Computed values

With DFT-PBEsol, we obtain for the band of the wag of CH2 bonded to two C (mixed with the C-C stretch of CH2 bonded to two C; C-C stretch of CH bonded to two C and Ir; the lower in wavenumber of 2 such; one mode per cell) at the reacting site after the step O-H* + Ir(MeCp)(chd) → O-Ir(chd)* + MeCpH (chd = 1,3-cyclohexadiene) on OH-terminated α-cristobalite SiO2(101) with 4.9 single Si-OH groups per nm² (1.6 nm² supercell) (remark: not checked against measurements; the product may have lower forms) an IIR per cell (E ⊥ surface) of 0.5 km/mol.